Calculated properties

the gas-phase reaction Ru(acac)3 + H2O → Ru(OH)(acac)2 + Hacac (acac: acetylacetonato) was studied in ωB97M(2)//PBE0-D3(BJ) (remark: not checked against measurements; the saddle lies below the separated products; the barrier from the reactants' complex may be much higher), where its enthalpy of activation at 298 K (one step, relative to separated reactants) equals 93.9 kJ mol⁻¹.

Within r2SCAN+rVV10//rev-vdW-DF2, SiCl3OH adsorbed on Ru/Si-terminated CsCl-type RuSi(110) (remark: the same calculation in rev-vdW-DF2 missed its lab check) is found to have a chemisorption or physisorption energy (negative if bound) of -0.72 eV and a formation energy with H2O(g), SiH4(g), HCl(g) and H2(g) as reference species of -4.20 eV.

Within r2SCAN+rVV10, AlCl3 over fluorinated rutile SnO2(110) bearing F at 4.7 nm⁻² in terminal and 4.7 nm⁻² in bridging sites (adsorbed without dissociation, 0.78/nm²) (remark: not checked against measurements; the gap nearly closes, so it's sensitive to the cell and method; depends on the slab's thickness; at best metastable, as a reacted form is lower in r2SCAN+rVV10) is found to have an adsorption energy E_ads, with ½ E(Al2Cl6) as the adsorbate reference of -0.60 eV.

Within RPBE on rescaled rev-vdW-DF2 geometries, Hf in place of one Ni atom 0.7 Å below the Ni-terminated δ-Ni2Si(100) surface (axes b < a < c) (remark: the same calculation in rev-vdW-DF2 missed its lab check on pure metals; reference state: a whole plane shifted sideways, so it may depend on the slab's size) is found to have a solute segregation energy (zero at the corresponding site 3.8 Å deep, negative where this site is more stable) of -0.35 eV.

Within harmonic transition-state theory on rev-vdW-DF2, the reaction MoCp2Cl2* + Al(CH3)3* → MoCp2Cl* + Al(CH3)3Cl* on Mo(110) (remark: this method missed its lab check on barriers; the barrier may be far too high, as the path may not begin at the reactant's lowest pose; DFT didn't follow the whole path) is found to have a log10(kf/s⁻¹) at 200 °C, per site at unit coverages of 0.9, a log10(kf/s⁻¹) at 300 °C, per site at unit coverages of 2.9 and a log10(kf/s⁻¹) at 400 °C, per site at unit coverages of 4.3.

Within ωB97X-D3(BJ), gaseous YCl3(NCMe)⁺ (doublet, cation of: (acetonitrile)trichloroyttrium) is found to have an E_ZPE of 1.367 eV.

Within a mean-field microkinetic model on rev-vdW-DF2 (worse than guessing on published processes), thermal ALD of CuAl2 on Al-terminated θ-CuAl2(001) from Cu(acac)2, then Al(CH3)2Cl, then H2 (doses: 10 Pa for 2 s then 100 Pa for 10 s then 100 Pa for 10 s, with 5 s purges, acac: acetylacetonate) (remark: this model missed its lab check; the precursor already loosens a ligand as it lands; the model has no sink for the precursor's carbon, so any that stays limits growth; saturation is unsure, as dense layers rebuild the surface; no growth of CuAl2, with solid Al2O3 favoured; that may be false, as this functional puts deposition too far uphill; not yet steady) is found to have a net growth per cycle (GPC) of Al at 100 °C of 0.00 atoms/nm², a net growth per cycle (GPC) of Cu at 100 °C of 0.00 atoms/nm², a net growth per cycle (GPC) of Al at 300 °C of 0.00 atoms/nm², a net growth per cycle (GPC) of Cu at 300 °C of 0.00 atoms/nm², a net growth per cycle (GPC) of Al at 400 °C of 0.0093 atoms/nm² and a net growth per cycle (GPC) of Cu at 400 °C of 0.00 atoms/nm².

Within r2SCAN+rVV10, the reaction O-Zr(C5H5)(NMe2)2* → O-ZrH(C5H5)(NMe2)* + MeN=CH2 (β-hydride elimination; following O-H* + ZrCp(NMe2)3 → O-Zr(C5H5)(NMe2)2* + HNMe2; the grafted Zr is bonded to one O of the surface) on α-cristobalite SiO2(101) terminated by 4.9 non-geminal single silanol groups per nm² (surface supercell of 1.63 nm²) is found to have a TS distance between the Zr and H atoms that become bonded of 1.88 Å, a R(C-H) in the transition-state geometry, bond broken of 2.10 Å, a R(Zr-N) in the transition-state geometry, bond broken of 3.09 Å and a νi(TS), lower bound of 44 1/cm.

Within r²SCAN, an O atom (bonded to 2 In and 1 Ga; to 2 In, 1 Ga and 1 Zn without the defect; 2.59 Å from the defect) at an O vacancy (charge 0; the missing O was bonded to 2 In, 1 Ga and 1 Zn; nearest metals In at 2.1 Å, Zn at 2.2 Å, In at 2.3 Å, Ga at 2.4 Å and Zn at 3.3 Å) in amorphous InGaZnO4 (remark: such values missed their lab check; a learned potential made the glass; the sign means little, as η is near 1) is found to have a ¹⁷O C_Q of 3.12 MHz and an electric field gradient asymmetry parameter of 0.92.

Within r2SCAN ΔSCF on HSE06 geometries, an O atom (bonded to 4 Hf at 2.05 to 2.27 Å; 2.6 Å from the defect's centre; 4.4 Å into the amorphous HfO2 from the interface) at an O vacancy (charge 0; 4.2 Å into the amorphous HfO2 from the interface) in a stack of HfO2/Si(001) stack (remark: atoms' shifts narrowly missed their lab check; one small model of the interface) is found to have an O 1s BE shift vs. the same atom without the defect of -0.01 eV.

Within r²SCAN, Li diffusing by the vacancy mechanism in tantalum silicide (TaSi2) (space group P6222, hexagonal) (on the Si sublattice, in a pair with one Si vacancy) (remark: not checked against measurements; a lower, disordered structure isn't counted) is found to have an Eb(solute–vacancy), with Eb > 0 for attraction of -0.12 eV.

Within r2SCAN ΔSCF on r2SCAN+rVV10 geometries, a C atom (bonded to 3 H and N; one of 8 alike) of intact adsorbed Hf(NMe2)4 on clean W(110) surface (surface coverage 0.88 nm⁻²) (remark: its lab check passed, but had no case like this; at best metastable, as a reacted form is lower; the hole is probably overscreened in this small cell; a charge-transfer final state, so the main line may lie higher) is found to have a C 1s core-electron binding energy (CEBE) from EF on a scale anchored to one measured line of 286.49 eV.

A Ga atom (bonded to 4 O; 2.68 Å from the defect) at interstitial H (charge -1; as a hydroxyl; nearest metals Ga at 2.4 Å, Zn at 2.4 Å, Ga at 2.7 Å, Ga at 2.8 Å and Ga at 2.8 Å) in Ga-Zn-O in the amorphous phase (Ga:Zn at. ratio 1:1) was studied in LAK on r2SCAN geometries (remark: such values missed their lab check; a learned potential made the glass; metals trap two of the electrons, and in HSE06 such forms are almost never as stable as charge +1; includes a lasting rearrangement of the glass), where its ⁷¹Ga QCC (C_Q) equals 7.4 MHz.

the gas-phase reaction Se(NEt2)2 → SeH(NEt2) + EtN=CHMe was studied in transition-state theory on ωB97M(2)//PBE0-D3(BJ) (remark: not checked against measurements), where its log10 of the high-pressure-limit rate constant in s⁻¹ at 200 °C equals -9.6, its log10 of the high-pressure-limit rate constant in s⁻¹ at 300 °C equals -5.6 and its log10 of the high-pressure-limit rate constant in s⁻¹ at 400 °C equals -2.7.

h-BN-like AlN with 16.7% Lu substitution on the cation sublattice, layers constrained to be planar (pinned to the wurtzite polymorph's (0001) surface mesh, biaxial in-plane strain of -3%, cation disorder from a single Al40Lu8N48 SQS) was studied in r2SCAN+rVV10, where its V per cation equals 20.65 Å³, its ratio of the c to the a lattice parameter equals 1.585 and its mean in-plane stress (tensile positive) equals -41.8 GPa.

Within r2SCAN+rVV10, single Ta atom on free-standing monolayer 1H-WSe2 with a V_WSe3 vacancy complex (one W and three neighbouring Se, cut from the upper face) (landing site for approach from below) is found to have a Bader charge on the Ta atom of 1.28 e, a minimum Ta–Se separation of 2.52 Å and a minimum Ta–W separation of 3.07 Å.

Within HSE06 ΔSCF on r2SCAN+rVV10 geometries, a Cl atom (bonded to Hf, and to Hf of the surface; one of 2 alike) of intact adsorbed HfCl4 on clean (-111) face of HfO2 in the monoclinic phase (surface coverage 0.76 nm⁻²) (remark: not checked against measurements; partly dissociated, with a bond stretched by over 18%) is found to have a ΔBE(Cl 2p3/2) vs. Cl bonded to Hf in HfCl4(g) of -2.34 eV.

The V_Si–Ga_Si pair in zincblende SiGe (space group F-43m, cubic) (chemically ordered alloy, total spin moment of 1 μ_B in the 0 charge state and 0 μ_B in the -1 charge state) was studied in DD-r2SCAN (remark: the same atoms are lower as another defect; the spin is unsure; may be a broken-symmetry spin state; such values missed their lab check), where its PL FWHM (0 K, electron capture, initial charge 0) equals 0.09 eV and its emission bandwidth at 0 K for hole capture by a center of charge -1 equals 0.03 eV.

An O atom (neighbours Zn at 2.00 Å (which has 4 O), Zn at 2.01 Å (5 O), In at 2.17 Å (5 O), Zn at 2.20 Å (5 O)) in In-Zn-O in the amorphous phase (In:Zn at. ratio 1:3) (defect-free, melt-quenched sample 2, broadened by 1 eV, energy scale aligned to the experimental peak of ZnO) was studied in r2SCAN with half a core hole (remark: not checked against measurements; a learned potential made the glass), where its O K-edge XAS peak cross-section (1st of 3 peaks) equals 0.92 Mb, its O K-edge XAS peak cross-section (peak 2 of 3) equals 1.10 Mb and its O K-edge XAS peak height (absolute cross section, 3rd of 3 peaks) equals 0.37 Mb.

Within PBEsol on rescaled r2SCAN geometries, a free-standing [111] nanowire (d = 0.85 nm) of intermetallic NiAl (space group Pm-3m, cubic) (24 atoms per unit cell, composition Al12Ni12, T = 300 K, transport along the wire axis) (remark: not checked against measurements) is found to have a conductance in the ballistic limit of 7.49 G₀, a conductance per unit cross-section in the ballistic limit of 1.02 ×10¹⁵ S/m², a specific ballistic conductance (G/A) divided by its bulk value of 0.943 and a conductivity relative to bulk at the same constant relaxation time of 0.685.

In on Ru's site at the prismatic ⟨a⟩ edge dislocation in Ru (space group P63/mmc) (Burgers vector 1/3⟨11-20⟩, line along [0001], glide plane (1-100), one defect per 8.5 Å of line) was studied in r2SCAN on PBEsol geometries (remark: this method missed its lab check in other metals), where its dislocation binding energy Eb (Eb > 0 means attraction) equals 2.09 eV.

monoclinic (P21/c) ZrO2 with La on 6.25% of the cation sites and compensating vacancies on 1.56% of the O sites (clamped to the polar phase's (001) plane at +1% biaxial strain, in its own lowest orientation, one quasi-random Zr30La2O63 cell) was studied in r2SCAN+rVV10, where its V per cation equals 35.74 Å³ and its mean in-plane stress (tensile positive) equals 3.0 GPa.

Within r2SCAN with HSE06 band edges, Mo_i in B1 N1 (space group F-43m, cubic) (each chemical potential set to the energy per atom of the pure element) (remark: a lower state may be missing; not converged with the cell's size; not checked against measurements) is found to have a formation energy with the Fermi level at midgap of 18.06 eV and a stable charge state q at midgap EF of 0.00 e.

Within rev-vdW-DF2 + harmonic transition-state theory, inward transport of atomic carbon at the RuAl (100) facet terminated by aluminum (1.4 C nm⁻², initial state: lowest-energy site ≤ 2.15 Å deep, final state: lowest-energy site 2.15–4.3 Å deep) (remark: not checked against measurements) is found to have a log₁₀[k(200 °C)/s⁻¹] of -2.3, a log₁₀[k(300 °C)/s⁻¹] of 0.4 and a log₁₀[k(400 °C)/s⁻¹] of 2.3.

intermetallic Lu3Ni8Al (space group P63/mmc, hexagonal) (geometry optimized at the r²SCAN level) was studied in r2SCAN+SOC + Boltzmann transport with a constant relaxation time (remark: the same calculation in r2SCAN missed its lab check on Hall coefficients for a constant mean free path), where its 295 K ordinary Hall coeff. (low field, B along a, − for electrons, + for holes) equals -3.87 ×10⁻¹⁰ m³/C, its ordinary Hall coefficient R0 in the low-field limit (T = 295 K, H ∥ c, negative for electrons) equals 12.1 ×10⁻¹⁰ m³/C and its orientation-averaged normal Hall coefficient at 295 K (low field, negative for n-type conduction) equals 1.44 ×10⁻¹⁰ m³/C.

Within ωB97M-V/SMD//B3LYP-D4, the aqueous cleavage of the Si-N bond of Si(SiH3)(NH2)2-NHSiH3 (a cluster model of silicon-rich nitride) by water (helped by H3PO4) (3 further explicit waters, etchant at 1 mol/L, a second alternative to the lowest path found, associative path) (remark: this method missed its lab check; ωB97M-V's Si-N barriers are far below those from measured etch rates) is found to have a Gibbs free energy barrier at 25 °C (largest rise from the reactants or any preceding minimum) of 66.0 kJ mol⁻¹.

The etch step (*C)3SiH + CF3(g) → (*C)3Si• + CHF3(g) (CF3• taking H) on 4H-SiC(0001) with a single hydrogen atom chemisorbed on each first-layer Si atom (in-plane cell area of 0.98 nm²) was studied in RPBE//r2SCAN+rVV10 (remark: not checked against measurements; on the hexagonally stacked one of this polytype's two terraces), where its energy change on adsorption of the intact reactant (negative if bound) equals 0.09 eV, its reaction energy from separated reactants to separated products equals -0.80 eV, its energy of reaction from infinitely separated reactants to surface-bound products prior to desorption equals -0.78 eV and its energy required to desorb the volatile reaction product equals -0.02 eV.

gaseous YH3 (name: yttrium trihydride) was studied in ωB97M-V//ωB97X-D3(BJ) (remark: not checked against measurements), where its vertical IE equals 9.60 eV, its adiabatic IP (cation undergoes rearrangement) equals 7.47 eV, its VEA equals 0.50 eV, its adiabatic electron affinity Eea equals 0.72 eV and its negative-ion vertical detachment energy equals 0.86 eV.

Within PBE0-D3(BJ)//ωB97X-D3(BJ), the reaction ZnH(CF3)(g) + e⁻ → Zn(CF3)⁺(g) + H⁻(g) + e⁻ (remark: not checked against measurements) is found to have a thermodynamic threshold (T = 0 K) of 10.77 eV.

Within PBEsol ΔSCF on r2SCAN+rVV10 geometries, the (111) face of silicon in which each topmost atom carries one OH (remark: an idealized termination) is found to have a Si 2p3/2 binding energy (interior line, about 5 Å deep, referenced to the vacuum level, calibrated to one measured line) of 103.75 eV.

Within transition-state theory on r2SCAN+rVV10, the reaction SiMe3(OMe) → C4H11OSi* + H* (by C-H scission, on the surface's metal atoms; SiMe3(OMe) = methoxytrimethylsilane) on bare TiN(100) slab (at a gas pressure of 10 Pa, in a 1.16 nm² simulation cell) (remark: this method missed its lab check on sticking probabilities; assumes that the H is carried off; with estimated vibrations) is found to have a log10 of the net turnover frequency in s⁻¹ at 150 °C, neglecting competing reactions of -7.2, a log10 of the net turnover frequency in s⁻¹ at 250 °C, neglecting competing reactions of -6.2, a log10 of the net turnover frequency in s⁻¹ at 350 °C, neglecting competing reactions of -5.5 and a log10 of the net turnover frequency in s⁻¹ at 450 °C, neglecting competing reactions of -4.9.

Within RPBE//rev-vdW-DF2, CH3C(O)CHCCH2 on Al/Sc-terminated Al3Sc(111) (remark: the same calculation in rev-vdW-DF2 missed its lab check) is found to have a chemisorption or physisorption energy (negative if bound) of -1.77 eV and an energy of formation from CH4(g), H2O(g) and H2(g) of 5.99 eV.